Computed values

r2SCAN+SOC predicts that La16Sb4Se11S (space group Fmm2) has a DOS within ~0.4 eV of EF of 0.568 states/eV per atom.